First-principles data

[AM05] Sc₂AlGaW₂O₁₂ (P3̄, no. 147) (remark: doubtful: it includes the strain energy of another functional's geometry): mixing enthalpy with respect to P3̄1c ScAlWO₆ and P3̄1c ScGaWO₆ = -0.394 meV/atom